DFT results

trigonal Ga₃NAs₂ (112̄0) surface (P3m1, trigonal), 7.5 Å thick film
functional: GGA-PBE
E_vac − E_CBM: 4.27 eV

SrCu2O3 (Pmmn), (100) surface, 5.9 Å film
functional: GGA-PBEsol
work function φ: 4.12 eV

Zn3CoBr8, sheet
functional: r²SCAN
E_form: -1.01 eV per atom

B27 TiSi (100) surface, 9.8 Å thick film
functional: LDA
work function φ: 3.28 eV

triclinic Sb₈Se₅STe₆ (P1, triclinic)
functional: PBE+D3(BJ)
E_form: -0.17 eV per atom

orthorhombic SnSeS (110) surface (Imma, orthorhombic), 8.0 Å thick film
functional: GGA-PBEsol
E_vac − E_CBM: 5.14 eV

monoclinic ZrHfS₄ (C2/m, monoclinic), Bi(Hf), 1 out of 6
functional: LDA
remark: doubtful: it includes the strain energy of another functional's geometry
ΔE_sub: 4.99 eV

B20 RhGe (P213), neutral Ge-on-Rh antisite, 32-atom cell
functional: rev-vdW-DF2
mean density of states in a window of roughly ±0.4 eV centred on EF: 0.389 states/eV per atom